Computed values

Al2SnO5 (space group Cmcm, no. 63), (001)-plane biaxial strain: +0.8% / MACE-MPA-0 (machine-learned potential) / V/N: 11.4 Å³/atom